tetragonal AgAlGaNaO4 in I-4; r²SCAN (remark: doubtful: the cell and its end members may not have kept one structure); energy relative to the composition-weighted average of Ag2GaAlO4 and Na2GaAlO4 in their I-4 forms: 3.175 meV/atom